* Si2CN4 (silicon carbodiimide nitride) [No. 41], Zn interstitial (Zn_{i}): DD-RSH-CAM (remark: a lower state may be missing; this method missed its lab check) (+2/0) level relative to the valence band maximum 3.79 eV, (+2/0) level's depth below the conduction band minimum 3.68 eV
* amorphous InGaZnO4 with one added Tl atom, charge +1, mean over cells: r2SCAN (remark: not checked against measurements; a learned potential made the glass; charge or spin leaves the guest in some cells; a lower path may be missing) migration energy barrier to a distance of 10 Å, referenced to the lowest site 2.62 eV